Calculations on Mg6LaCu2 (P4/mmm) with SevenNet-l3i5 (machine-learned potential) yield a formation energy of -0.10 eV per atom.